[r2SCAN] Zn5NiO6 (C2/m), +1.5% shear, axes [100] and [010]: minimum optical phonon frequency ω_min at the Γ point (imaginary modes negative) = 137.6 1/cm
[PBEsol] BaCaAg2As2 (P-3m1), (11-20) plane strained biaxially by +1%: minimum optical phonon frequency ω_min at the Γ point (imaginary modes negative) = 32.01 1/cm